Simulation summary

polar orthorhombic (Pca21) Hf0.5Zr0.5O2 with Ge on 6.25% of the cation sites and uncompensated vacancies on 1.56% of the O sites, stress-free, one quasi-random Hf15Zr15Ge2O63 cell
functional: DFT-PBEsol
remark: not checked against measurements
B_VRH: 193 GPa
Hill-averaged shear modulus: 95 GPa

oxidation of the Si–Ge bond in Si(GeH3)(OH)2-GeH3 (a cluster model of SiGe) by aqueous H2O2 in the presence of H3O⁺, nonconcerted oxidation, 3 additional explicit H₂O, 1 M preformed etchant complex
functional: LC-ωPBE-D3(BJ)/SMD//B3LYP-D4
remark: this method missed its lab check; ωB97M-V's barriers for Ge and SiGe are far above those from measured etch rates
Gibbs free energy barrier at 25 °C (largest rise from the reactants or any preceding minimum): 94.3 kJ mol⁻¹
log10 of the pseudo-first-order Eyring rate constant per bond in s⁻¹ at 25 °C and 1 mol/L preassociated etchant: -3.7

zeta-Fe2N-type divanadium carbide
functional: r2SCAN+rVV10//rev-vdW-DF2
remark: not checked against measurements
heat of formation at 298 K from harmonic phonons: -0.589 eV atom⁻¹

amorphous InGaZnO4, O atom (bonded to 3 In and 1 Ga; 3.34 Å from the defect) at an O vacancy (charge +2; the missing O was bonded to 1 In, 2 Ga and 1 Zn; nearest metals Ga at 2.3 Å, In at 2.4 Å, Ga at 2.5 Å, Ga at 2.8 Å and Zn at 2.9 Å)
functional: DFT-r2SCAN
remark: not checked against measurements; a learned potential made the glass; without the cell's charged background, about 0.2 eV higher per unit of positive charge; with the core hole its sign may differ
initial-state chemical shift of the O 1s binding energy from its mean in the defect-free film: 0.09 eV
initial-state O 1s core-level binding energy shift relative to the same atom in the defect-free structure: 0.26 eV

corundum (aluminium oxide), Se at the O position (SeO), overall spin moment 0 μB when the defect charge is +6, 1 μB when it is +5
functional: DFT-HSE06
remark: it has rearranged away from the named sites; an unsure charge correction; such barriers missed their lab check, and real ones can be far lower
classical barrier for hole capture at charge state +5 (configuration-coordinate diagram): 0.42 eV
Marcus activation energy for hole capture by the defect in charge state +5: 0.41 eV

O_3≡Si• defect near the SiO2/Si(001) interface (model 4), 3.3 Å into the amorphous SiO2 from interface 1, total charge 0, reaction: Si• + H2 → Si-H + H
functional: DFT-HSE06
remark: one path at one site in one model; this method missed its lab check
Ea,fwd: 0.51 eV

gas-phase ligand exchange SiHCl3 + Al(N(CH3)2)3 → SiHCl2N(CH3)2 + Al(N(CH3)2)2Cl
functional: r2SCAN-D4//ωB97X-D3(BJ)
remark: not checked against measurements
ΔH‡ (298 K, singlet path, vs. separated reactants): -12.8 kJ mol⁻¹

the gas-phase ion-pair formation e⁻ + GeH3(SiH3) → GeH2(SiH3)⁺ + H⁻ + e⁻
functional: r2SCAN-D4//ωB97X-D3(BJ)
remark: not checked against measurements
0 K thermochemical limit for the reaction: 10.33 eV